First-principles data

CmHI2 [R3m] was studied in r2SCAN+rVV10, where its Cm 6d orbital occupancy per atom equals 2.1, its Cm 5f orbital occupancy per atom equals 7.1, its occupied Cm 5f band center relative to the VBM equals -2.39 eV, its 1s-projected electron count per H site in the occupied bands equals 1.1, its band center ε_1s − E_VBM of occupied H states equals -2.49 eV and its 5p-projected electron count per I site in the occupied bands equals 5.1.